{"compound": "hexagonal YAl₃C₃", "space_group": "P6₃/mmc, no. 194", "method": "DFT-r2SCAN", "total magnetic moment per atom [μ_B/atom]": 0.00}
{"compound": "stannite copper cadmium tin sulphide", "method": "r2SCAN+rVV10", "total magnetic moment per atom [μ_B/atom]": 0.00}
{"compound": "hexagonal Hf₂W₃Fe", "space_group": "P6₃/mmc, no. 194", "method": "DFT-r2SCAN", "total magnetic moment per atom [μ_B/atom]": 0.00}
{"compound": "Cs3Cu3Sb2", "space_group": "R-3m", "method": "r2SCAN+rVV10", "total magnetic moment per atom [μ_B/atom]": 0.00}
{"compound": "LiCrS", "space_group": "F-43m", "method": "DFT-HSE06", "total magnetic moment per atom [μ_B/atom]": 0.00}
{"compound": "Heusler Ni₂VSn", "space_group": "Fm3̄m, no. 225", "method": "DFT-PBEsol", "total magnetic moment per atom [μ_B/atom]": 0.00}
{"compound": "tetragonal V₄Se₈SI₄", "space_group": "P4/nmm, no. 129", "method": "r2SCAN+rVV10", "total magnetic moment per atom [μ_B/atom]": 0.00}
{"compound": "orthorhombic Ba₂Os₂Ir₂B", "space_group": "Imm2, no. 44", "method": "DFT-r2SCAN", "total magnetic moment per atom [μ_B/atom]": 0.00}